DFT results

Crystal & System & Theory & Remark & Lower limit of log10 of the uptake rate on Cu(111) over that on SiO2 (250 °C) & Lower limit of log10 of the uptake rate on Cu(111) over that on SiO2 (400 °C) & Lower limit of log10 of the uptake rate on Cu(111) over that on SiO2 (550 °C) & Upper limit of log10 of the uptake rate on Cu(111) over that on SiO2 (250 °C) & Upper limit of log10 of the uptake rate on Cu(111) over that on SiO2 (400 °C) & Upper limit of log10 of the uptake rate on Cu(111) over that on SiO2 (550 °C) \\
\hline
clean Cu(111) compared with amorphous SiO2 with an OH density of 4.1 nm⁻² & initial uptake of MoCl5 after the inhibitor butylphosphonic acid (100 Pa; a full layer wherever it stays), under 10 Pa of precursor & transition-state theory on optB88-vdW//r²SCAN+rVV10 (no better than guessing on published processes) & r2SCAN+rVV10 missed its lab check on sticking probabilities; first steps on ideal surfaces, not a film's selectivity; one patch of a glass that a learned potential made; the limits are for a further step that takes 1 s or no time; the slab has a lower form; this approach missed its lab check on selectivity; uptake on Cu(111) is rough; uptake on SiO2 is rough & -29.4 & -23.1 & -18.8 & -27.1 & -21.0 & -17.2 \\